* α-quartz silicon(IV) oxide [P3221], substitutional Sb on the Si site, charge -1, atom: O with 1 Si at 1.58 Å and 1 Sb at 2.08 Å, 2.1 Å from the defect: r2SCAN ΔSCF (remark: such values missed their lab check) O 1s core-level shift relative to the perfect crystal -3.19 eV, initial-state O 1s binding-energy shift with respect to the pristine crystal -2.36 eV, screening contribution to the O 1s binding-energy shift with respect to the pristine crystal -0.83 eV
* amorphous InGaZnO4 of low density (5.24 g/cm³), O atom (bonded to 1 In and 2 Zn; 3.00 Å from the defect) at an O vacancy (charge +2; the missing O was bonded to 1 In and 2 Ga; nearest metals Ga at 1.9 Å, Ga at 2.0 Å, In at 2.6 Å, In at 3.0 Å and Zn at 3.5 Å): LAK on r2SCAN geometries (remark: such values missed their lab check; a learned potential made the glass) NQCC C_Q for ¹⁷O 5.22 MHz
* bare Ru(0001) surface, reaction Mo(cht)(CO)3 → C10H7MoO3* + H* (by C-H scission; Mo(cht)(CO)3 = tricarbonyl(cycloheptatriene)molybdenum), simulation cell cross-section 1.01 nm²: rev-vdW-DF2//r2SCAN+rVV10 (remark: not checked against measurements; other bonds change too) ΔE_rxn (separated reactants → adsorbed products, surface annealed) -4.34 eV
* amorphous HfO2 with 6.7 OH/nm², reaction pyrrole → NC4H4* + H* (by N-H scission), cell footprint 1.19 nm², gas pressure set to 10 Pa: transition-state theory on ωB97M-V//r2SCAN+rVV10 (remark: r2SCAN+rVV10 missed its lab check on sticking probabilities; a higher saddle may lie on the way; an approximate top, which may be no true saddle; one patch of a glass that a learned potential made; with estimated vibrations) base-10 logarithm of the unimolecular rate constant from the adsorbed state in s⁻¹ at 250 °C 5.7